DFT results

zincite (ZnO), S_O–N_O complex, charge +2, spin 1/2, about C1 symmetry, nucleus: Zn with 3 O at 1.92 to 1.95 Å and 1 S at 2.33 Å, 3.24 Å from the atom with the most spin; DD-PBE0 on HSE06 geometries; quadrupole coupling constant of ⁶⁷Zn 27.1 MHz; net spin within the atom's Voronoi cell 0.006 electrons